DFT results

- tetragonal rutile tin(IV) oxide, point defect Mn_Sn, charge 0, spin 3/2, about D2h symmetry, nucleus: Sn with 6 O at 2.05 to 2.08 Å, 3.15 Å from the atom with the most spin, mean of 2 alike: r2SCAN on HSE06 geometries site spin magnetisation (Voronoi-cell integration) 0.007 electrons
- NH2 adsorbed on Ru(10-15) precovered with 1.8 acac per nm², 1.69 nm² cell, acac: acetylacetonate: optB88-vdW//rev-vdW-DF2 (remark: the same calculation in rev-vdW-DF2 missed its lab check on clean surfaces) reaction energy of formation from gaseous NH3 and gaseous H2 -1.28 eV